First-principles data

r²SCAN+rVV10 run on polar orthorhombic (Pca21) Hf0.5Zr0.5O2 with Ga on 6.25% of the cation sites and compensating vacancies on 1.56% of the O sites, (001) film at -1% biaxial strain, one quasi-random Hf15Zr15Ga2O63 cell, single domain, axis 1 the long one and 3 along the polarization as counted from fluorite (remark: not checked against measurements) finished: clamped-film piezoelectric coefficient d33,f along the film normal = -2.09 pm/V
r²SCAN+rVV10 run on wurtzite GaN alloyed with Mg and Ti at 16.7% and 16.7% of the cation sites, respectively, (0001) growth plane, -2% biaxial strain, one quasi-random Ga₃₂Mg₈Ti₈N₄₈ simulation cell, free of domain walls (remark: this method missed its lab check) finished: clamped-film piezoelectric coefficient d33,f along the film normal = 2.18 pm/V
r²SCAN run on polar orthorhombic (Pca21) ZrO₂ with Mg on 6.25% of the cation sites and compensating vacancies on 3.12% of the O sites, film orientation (001), biaxial strain 0%, alloy model: one Zr₃₀Mg₂O₆₂ SQS, domain state: single, tensor axes: 1 = long axis, 3 = P direction from the fluorite reference (remark: not checked against measurements) finished: clamped-film piezoelectric coefficient d33,f along the film normal = -0.12 pm/V
r²SCAN+rVV10 run on polar orthorhombic (Pca21) Hf0.5Zr0.5O2 with Mg on 3.12% of the cation sites and compensating vacancies on 1.56% of the O sites, (001) film at -3% biaxial strain, one quasi-random Zr16Hf15MgO63 cell, single domain, axis 1 the long one and 3 along the polarization as counted from fluorite (remark: not checked against measurements; functionals disagree widely) finished: clamped-film piezoelectric coefficient d33,f along the film normal = -0.54 pm/V
r²SCAN run on polar orthorhombic (Pca21) ZrO₂ with Ti on 6.25% of the cation sites, film orientation (111), biaxial strain 0%, alloy model: one Zr₃₀Ti₂O₆₄ SQS, domain state: single, tensor axes: 1 = long axis, 3 = P direction from the fluorite reference (remark: not checked against measurements) finished: clamped-film piezoelectric coefficient d33,f along the film normal = -2.96 pm/V
r²SCAN run on polar orthorhombic (Pca21) ZrO2 with Ba on 6.25% of the cation sites and compensating vacancies on 3.12% of the O sites, (001) film at +2% biaxial strain, one quasi-random Zr30Ba2O62 cell, single domain, axis 1 the long one and 3 along the polarization as counted from fluorite (remark: not checked against measurements) finished: clamped-film piezoelectric coefficient d33,f along the film normal = -11.73 pm/V
GGA-PBEsol run on wurtzite AlN with Zn on 16.7% of the cation sites and Zr on 16.7% of the cation sites, (0001) film at 0% biaxial strain, one quasi-random Al32Zn8Zr8N48 cell, single domain (remark: the same calculation in r2SCAN+rVV10 missed its lab check) finished: clamped-film piezoelectric coefficient d33,f along the film normal = 9.18 pm/V
r²SCAN+rVV10 run on polar orthorhombic (Pca21) HfO₂ with Si on 6.25% of the cation sites, film orientation (111), biaxial strain -2%, alloy model: one Hf₃₀Si₂O₆₄ SQS, domain state: single, tensor axes: 1 = long axis, 3 = P direction from the fluorite reference (remark: not checked against measurements) finished: clamped-film piezoelectric coefficient d33,f along the film normal = -8.47 pm/V
LDA run on polar orthorhombic (Pca21) Hf0.5Zr0.5O2 with Mg on 6.25% of the cation sites and compensating vacancies on 3.12% of the O sites, (001) film at +2% biaxial strain, one quasi-random Hf15Zr15Mg2O62 cell, single domain, axis 1 the long one and 3 along the polarization as counted from fluorite (remark: not checked against measurements) finished: clamped-film piezoelectric coefficient d33,f along the film normal = -4.05 pm/V
r²SCAN+rVV10 run on wurtzite AlN with Lu on 16.7% of the cation sites, (0001) film at +2% biaxial strain, one quasi-random Al40Lu8N48 cell, single domain (remark: this method missed its lab check) finished: clamped-film piezoelectric coefficient d33,f along the film normal = 9.37 pm/V
r²SCAN run on wurtzite AlN alloyed with Mg and Ta at 16.7% and 8.33% of the cation sites, respectively, (0001) growth plane, -2% biaxial strain, one quasi-random Al₃₆Mg₈Ta₄N₄₈ simulation cell, free of domain walls (remark: the same calculation in r2SCAN+rVV10 missed its lab check) finished: clamped-film piezoelectric coefficient d33,f along the film normal = 3.80 pm/V
r²SCAN+rVV10 run on wurtzite Al₀.₆₇Sc₀.₃₃N with 8.33% Y on the cation sublattice, (0001) growth plane, +3% biaxial strain, one quasi-random Al₂₈Sc₁₆Y₄N₄₈ simulation cell, free of domain walls (remark: this method missed its lab check; functionals disagree widely) finished: clamped-film piezoelectric coefficient d33,f along the film normal = 28.23 pm/V
GGA-PBEsol run on polar orthorhombic (Pca21) ZrO₂ with Ti on 12.5% of the cation sites, film orientation (001), biaxial strain +2%, alloy model: one Zr₂₈Ti₄O₆₄ SQS, domain state: single, tensor axes: 1 = long axis, 3 = P direction from the fluorite reference (remark: not checked against measurements) finished: clamped-film piezoelectric coefficient d33,f along the film normal = -13.04 pm/V
LDA run on polar orthorhombic (Pca21) HfO2 with Ce on 12.5% of the cation sites, (111) film at 0% biaxial strain, one quasi-random Hf28Ce4O64 cell, single domain, axis 1 the long one and 3 along the polarization as counted from fluorite (remark: not checked against measurements) finished: clamped-film piezoelectric coefficient d33,f along the film normal = -1.57 pm/V
LDA run on polar orthorhombic (Pca21) HfO₂ with Sc on 6.25% of the cation sites and compensating vacancies on 1.56% of the O sites, film orientation (001), biaxial strain +3%, alloy model: one Hf₃₀Sc₂O₆₃ SQS, domain state: single, tensor axes: 1 = long axis, 3 = P direction from the fluorite reference (remark: not checked against measurements) finished: clamped-film piezoelectric coefficient d33,f along the film normal = -6.44 pm/V
r²SCAN run on wurtzite AlN with 16.7% Sc on the cation sublattice, (0001) growth plane, -1% biaxial strain, one quasi-random Al₄₀Sc₈N₄₈ simulation cell, free of domain walls (remark: not checked against measurements) finished: clamped-film piezoelectric coefficient d33,f along the film normal = 5.28 pm/V
r²SCAN run on wurtzite AlN doped with Si (6.25% of cation sites), charge-compensated by cation vacancies (2.08% of cation sites), (0001) growth plane, +1% biaxial strain, one quasi-random Al₄₄Si₃N₄₈ simulation cell, free of domain walls (remark: the same calculation in r2SCAN+rVV10 missed its lab check) finished: clamped-film piezoelectric coefficient d33,f along the film normal = 4.77 pm/V
LDA run on polar orthorhombic (Pca21) HfO2 with Al on 6.25% of the cation sites, Sc on 6.25% of the cation sites and compensating vacancies on 3.12% of the O sites, stress-free, one quasi-random Hf28Al2Sc2O62 cell, single domain, axis 1 the long one and 3 along the polarization as counted from fluorite (remark: not checked against measurements; the polar phase is strongly distorted; functionals disagree widely) finished: piezoelectric strain coefficient d33,f of a laterally clamped film, along c = -0.21 pm/V
LDA run on polar orthorhombic (Pca21) Hf0.5Zr0.5O2 with Sc on 6.25% of the cation sites and compensating vacancies on 1.56% of the O sites, (001) film at -2% biaxial strain, one quasi-random Hf15Zr15Sc2O63 cell, single domain, axis 1 the long one and 3 along the polarization as counted from fluorite (remark: not checked against measurements; functionals disagree widely) finished: clamped-film piezoelectric coefficient d33,f along the film normal = -1.99 pm/V
LDA run on wurtzite GaN with Lu on 16.7% of the cation sites, (0001) film at -3% biaxial strain, one quasi-random Ga40Lu8N48 cell, single domain (remark: the same calculation in r2SCAN+rVV10 missed its lab check) finished: clamped-film piezoelectric coefficient d33,f along the film normal = 1.64 pm/V
GGA-PBEsol run on wurtzite AlN doped with Zr (6.25% of cation sites), charge-compensated by cation vacancies (2.08% of cation sites), (0001) growth plane, +1% biaxial strain, one quasi-random Al₄₄Zr₃N₄₈ simulation cell, free of domain walls (remark: the same calculation in r2SCAN+rVV10 missed its lab check) finished: clamped-film piezoelectric coefficient d33,f along the film normal = 8.97 pm/V
GGA-PBEsol run on polar orthorhombic (Pca21) HfO₂ with Ti on 6.25% of the cation sites, film orientation (001), biaxial strain -2%, alloy model: one Hf₃₀Ti₂O₆₄ SQS, domain state: single, tensor axes: 1 = long axis, 3 = P direction from the fluorite reference (remark: not checked against measurements) finished: clamped-film piezoelectric coefficient d33,f along the film normal = -1.66 pm/V
r²SCAN run on polar orthorhombic (Pca21) HfO2 with La on 6.25% of the cation sites and compensating vacancies on 1.56% of the O sites, (001) film at +1% biaxial strain, one quasi-random Hf30La2O63 cell, single domain, axis 1 the long one and 3 along the polarization as counted from fluorite (remark: not checked against measurements) finished: clamped-film piezoelectric coefficient d33,f along the film normal = -4.82 pm/V
r²SCAN run on polar orthorhombic (Pca21) ZrO₂ with Sc on 6.25% of the cation sites and compensating vacancies on 1.56% of the O sites, film orientation (001), biaxial strain +3%, alloy model: one Zr₃₀Sc₂O₆₃ SQS, domain state: single, tensor axes: 1 = long axis, 3 = P direction from the fluorite reference (remark: not checked against measurements) finished: clamped-film piezoelectric coefficient d33,f along the film normal = -7.43 pm/V